Simulation summary

* trigonal Mn1 O6 Pb2 (P312, trigonal): r2SCAN+U computed band gap Eg 0.7 eV
* trigonal Al1 La1 Si2 (P-3m1, trigonal): r²SCAN computed band gap Eg 0.0 eV
* tetragonal Cl4 Cs3 I1 Mg1 (I4/mcm, tetragonal): DD-RSH-CAM with spin-orbit coupling computed band gap Eg 6.8 eV
* monoclinic Y2Te3 (yttrium(III) telluride) (C2/m, monoclinic): HSE06 computed band gap Eg 1.2 eV
* trigonal Li2SnF6 (lithium hexafluorostannate) (P-31m, trigonal): HSE06 computed band gap Eg 7.8 eV
* otavite (cadmium carbonate) (R-3c, rhombohedral): HSE06 computed band gap Eg 4.8 eV
* orthorhombic Cs2 In1 Na3 O4 (Ibam, orthorhombic): HSE06 computed band gap Eg 3.5 eV
* monoclinic Al2 O5 Pb2 (C2, monoclinic): HSE06 computed band gap Eg 3.3 eV
* tetragonal Al5 Ir9 Pt4 Zr2 (P4/mmm, tetragonal): r²SCAN computed band gap Eg 0.0 eV
* cubic Ca4 Ge1 N4 (P-43n, cubic): HSE06 computed band gap Eg 3.8 eV
* cubic F6 K1 Rb1 Si1 (F-43m, cubic): r²SCAN computed band gap Eg 8.4 eV
* Tl3NbS4 (I-43m): HSE06 computed band gap Eg 3.1 eV; vs observed: band gap = 2.58 eV
* hexagonal Ir3 La2 Li1 (P63/mmc, hexagonal): PBE computed band gap Eg 0.0 eV
* Li2SiO3 (Cmc21): HSE06 computed band gap Eg 7.2 eV
* TlSbO2 (C2/m): HSE06 computed band gap Eg 2.7 eV
* monoclinic Hg4 Se6 Si1 (Cc, monoclinic): HSE06 computed band gap Eg 0.7 eV